Simulation summary

| Compound | Case | Theory | Remark | Average static electronic dipole polarizability [Å³] |
|---|---|---|---|---|
| gaseous CoMe2 | name: dimethylcobalt | ωB97M-V without VV10//ωB97X-D3(BJ) | not checked against measurements | 9.03 |
| gaseous P(OH)2 | name: dihydroxophosphorus | ωB97M-V without VV10//ωB97X-D3(BJ) | not checked against measurements | 5.48 |
| gaseous Zn(nPr) | name: propylzinc | ωB97M-V without VV10//ωB97X-D3(BJ) | not checked against measurements | 12.1 |
| gaseous SbOBr | name: bromooxoantimony | ωB97M-V without VV10//ωB97X-D3(BJ) | not checked against measurements | 9.57 |
| gaseous AgI | name: silver monoiodide | ωB97M-V without VV10//ωB97X-D3(BJ) | not checked against measurements | 9.69 |
| gaseous Re(O)Me | name: methyloxorhenium | ωB97M-V without VV10//ωB97X-D3(BJ) | not checked against measurements | 9.64 |
| gaseous Si(OH)3 | name: trihydroxosilicon | ωB97M-V without VV10//ωB97X-D3(BJ) | not checked against measurements | 6.53 |
| gaseous WCl5(PMe3) | name: pentachloro(trimethylphosphine)tungsten | ωB97M-V without VV10//ωB97X-D3(BJ) | not checked against measurements | 27.4 |
| gaseous CuCp(CNMe) | name: (cyclopentadienyl)(methyl isocyanide)copper | ωB97M-V without VV10//ωB97X-D3(BJ) | not checked against measurements | 17.4 |
| gaseous Rh(MeCp)(CO)2 | name: dicarbonyl(methylcyclopentadienyl)rhodium | ωB97M-V without VV10//ωB97X-D3(BJ) | not checked against measurements | 19.2 |
| gaseous SiMe3(acac) | name: (acetylacetonato)trimethylsilane | ωB97M-V without VV10//ωB97X-D3(BJ) | not checked against measurements | 19.9 |
| gaseous W(NO) | name: nitrosyltungsten | ωB97M-V without VV10//ωB97X-D3(BJ) | not checked against measurements; a ground state's spin is unsure; spin-contaminated | 11.7 |
| gaseous RuH(PF3)2 | name: hydridobis(trifluorophosphine)ruthenium | ωB97M-V without VV10//ωB97X-D3(BJ) | not checked against measurements | 12.8 |
| gaseous Mo(CO)3 | name: tricarbonylmolybdenum | ωB97M-V without VV10//ωB97X-D3(BJ) | not checked against measurements | 12.7 |
| gaseous MgBr2 | name: magnesium dibromide | ωB97M-V without VV10//ωB97X-D3(BJ) | not checked against measurements | 9.91 |
| gaseous Ge(OH)2 | name: dihydroxogermanium | ωB97M-V without VV10//ωB97X-D3(BJ) | not checked against measurements | 6.01 |